Q: What does HSE06 give for oxygen vacancy with incorporated nitrogen near the interface between amorphous HfO2 and the amorphous In3GaZn2O8 beneath it (at a depth of 0.5 Å in amorphous In3GaZn2O8 from interface 2) (remark: one site in one model; a metastable level; the glass itself may hold the carrier; includes a wider rearrangement of the stack; this method missed its lab check)?
A: The ε(0/-1) − E_VBM, a-In3GaZn2O8 is 2.05 eV.

Task: estimate the r²SCAN result for O-vacancy defect near the interface of an amorphous Al2O3 film on amorphous In3GaZn2O8 (at a depth of 5.4 Å in amorphous In3GaZn2O8 from interface 1, with 3 In and 1 Zn nearest neighbors) (remark: one site in one model; one charge is only metastable; the glass itself may hold the carrier; not converged with the cell's size; a charge may be bound only by the small cell; the same calculation in HSE06 missed its lab check).
Answer: ε(+1/0) − E_VBM, a-In3GaZn2O8 1.53 eV